Ir13Mn3 [#166] / r2SCAN / crystal density 19.68 g/cm^3 / energy above the convex hull of competing phases 47 meV atom⁻¹ / cohesive energy 6.55 eV/atom / density of states at the Fermi energy 0.72 per eV per atom
Fe5Sn [#65] / r2SCAN / crystal density 8.36 g/cm^3 / energy above the convex hull of competing phases 54 meV atom⁻¹ / cohesive energy 4.38 eV/atom / density of states at the Fermi energy 0.68 per eV per atom
Cu2Ni3S4 [#150] / r²SCAN+rVV10 / crystal density 5.65 g/cm^3 / energy above the convex hull of competing phases 33 meV atom⁻¹ / cohesive energy 4.30 eV/atom / density of states at the Fermi energy 0.17 per eV per atom
ordered In0.4Al0.6N [#33] / r2SCAN / crystal density 5.18 g/cm^3 / energy above the convex hull of competing phases 16 meV atom⁻¹ / cohesive energy 4.95 eV/atom
ordered Sc0.2In0.8N [#156] / r2SCAN / crystal density 6.47 g/cm^3 / energy above the convex hull of competing phases 76 meV atom⁻¹ / cohesive energy 4.20 eV/atom / density of states at the Fermi energy 0.04 per eV per atom
AsCd2FSe4 [#11] / r²SCAN+rVV10 / crystal density 4.98 g/cm^3 / energy above the convex hull of competing phases 97 meV atom⁻¹ / cohesive energy 2.87 eV/atom
In2S5Sn [#2] / r²SCAN+rVV10 / crystal density 4.55 g/cm^3 / cohesive energy 3.66 eV/atom
CuMoO6Ti2 [#2] / r²SCAN+U / crystal density 4.85 g/cm^3 / energy above the convex hull of competing phases 251 meV atom⁻¹ / density of states at the Fermi energy 0.11 per eV per atom
NaMg6NiO8 [I4/mmm] / r²SCAN+U / crystal density 3.93 g/cm^3 / energy above the convex hull of competing phases 18 meV atom⁻¹
Be2MgV [#25] / r2SCAN / crystal density 2.99 g/cm^3 / energy above the convex hull of competing phases 49 meV atom⁻¹ / cohesive energy 3.63 eV/atom / density of states at the Fermi energy 0.43 per eV per atom
C15 ZrCo2 [Fd-3m] / r2SCAN / crystal density 8.29 g/cm^3 / cohesive energy 5.26 eV/atom / density of states at the Fermi energy 0.626 per eV per atom; vs observed: density = 8.46 g/cm³
Al3Cu8SbTi4 [#221] / r2SCAN / crystal density 6.77 g/cm^3 / energy above the convex hull of competing phases 96 meV atom⁻¹ / cohesive energy 4.19 eV/atom / density of states at the Fermi energy 0.49 per eV per atom
AuIn2Sn [#164] / PBEsol / crystal density 9.20 g/cm^3 / energy above the convex hull of competing phases 24 meV atom⁻¹ / density of states at the Fermi energy 0.36 per eV per atom
Si2Sb3 [P21/m] / r²SCAN+rVV10 / crystal density 5.19 g/cm^3 / energy above the convex hull of competing phases 39 meV atom⁻¹ / cohesive energy 3.57 eV/atom / density of states at the Fermi energy 0.10 per eV per atom
CP2Sr2Y2 [#99] / r2SCAN / crystal density 3.52 g/cm^3 / energy above the convex hull of competing phases 29 meV atom⁻¹ / cohesive energy 4.85 eV/atom / density of states at the Fermi energy 0.15 per eV per atom
As2Au2Ni [#14] / r²SCAN+rVV10 / crystal density 11.12 g/cm^3 / energy above the convex hull of competing phases 167 meV atom⁻¹ / cohesive energy 3.74 eV/atom / density of states at the Fermi energy 0.24 per eV per atom
KS6Sb3 [#15] / r2SCAN / crystal density 3.75 g/cm^3 / cohesive energy 3.08 eV/atom
GaS2 [C222] / r²SCAN+rVV10 / crystal density 3.17 g/cm^3 / energy above the convex hull of competing phases 78 meV atom⁻¹ / cohesive energy 3.66 eV/atom
La2MgSnTe6 [#99] / r²SCAN+rVV10 / crystal density 6.35 g/cm^3 / energy above the convex hull of competing phases 46 meV atom⁻¹ / cohesive energy 4.08 eV/atom / density of states at the Fermi energy 0.14 per eV per atom
WMnFe3Ge [Amm2] / r²SCAN+rVV10 / crystal density 10.31 g/cm^3 / cohesive energy 5.11 eV/atom / density of states at the Fermi energy 0.612 per eV per atom
LaO6Sc3 [#7] / r2SCAN / crystal density 4.90 g/cm^3 / energy above the convex hull of competing phases 55 meV atom⁻¹ / cohesive energy 7.10 eV/atom
Sb4Se4Sn [#164] / optB86b-vdW / crystal density 6.07 g/cm^3 / energy above the convex hull of competing phases 5 meV atom⁻¹ / density of states at the Fermi energy 0.03 per eV per atom
BaFe2S4 [#66] / r2SCAN / crystal density 3.60 g/cm^3 / energy above the convex hull of competing phases -54 meV atom⁻¹ / cohesive energy 4.49 eV/atom
Ra2Sb [#139] / r²SCAN+rVV10 / crystal density 6.76 g/cm^3 / energy above the convex hull of competing phases 46 meV atom⁻¹ / cohesive energy 2.99 eV/atom / density of states at the Fermi energy 0.50 per eV per atom
RhTaMoO7 [P21] / r²SCAN+rVV10 / crystal density 7.24 g/cm^3 / energy above the convex hull of competing phases 52 meV atom⁻¹ / cohesive energy 6.14 eV/atom
xenon(II) bromide (XeBr2) [#51], nonmagnetic calculation / r²SCAN+rVV10 / crystal density 4.05 g/cm^3 / cohesive energy 1.05 eV/atom
Nb3O10Tc [#12] / r2SCAN / crystal density 4.54 g/cm^3 / cohesive energy 6.36 eV/atom
InN5SiZr2 [#129] / r2SCAN / crystal density 5.81 g/cm^3 / energy above the convex hull of competing phases 222 meV atom⁻¹ / cohesive energy 5.78 eV/atom
CaHf2MnSe6 [#146] / r2SCAN / crystal density 6.09 g/cm^3 / energy above the convex hull of competing phases 81 meV atom⁻¹ / cohesive energy 4.83 eV/atom
Al3Co8CuTa4 [#221] / r2SCAN / crystal density 10.78 g/cm^3 / energy above the convex hull of competing phases 27 meV atom⁻¹ / cohesive energy 5.64 eV/atom / density of states at the Fermi energy 0.26 per eV per atom
chromium germanium carbide (Cr2GeC) [#166] / r2SCAN / crystal density 6.48 g/cm^3 / energy above the convex hull of competing phases 27 meV atom⁻¹ / cohesive energy 4.63 eV/atom / density of states at the Fermi energy 0.57 per eV per atom; vs observed: Cr2GeC (211 MAX phase, P63/mmc): density = 6.9 g/cm³
SeTeW [#8] / r²SCAN+rVV10 / crystal density 9.25 g/cm^3 / energy above the convex hull of competing phases 32 meV atom⁻¹ / cohesive energy 4.87 eV/atom